formula	space group	functional	result
RbSb3O4Cl2	Amm2	HSE06 hybrid DFT	computed direct gap E_g^dir 3.27 eV
Li2PdAu	P4/mmm	r2SCAN meta-GGA	mean atomic volume 14.1 Å^3/atom
TiOBr2	Imm2	HSE06 hybrid DFT	computed direct gap E_g^dir 2.71 eV
ThCu2P2	P-3m1, no. 164	r²SCAN+rVV10	density 7.82 g/cc; E_hull (compound itself excluded from the hull) 37 meV per atom; cohesive energy per atom 5.21 eV atom⁻¹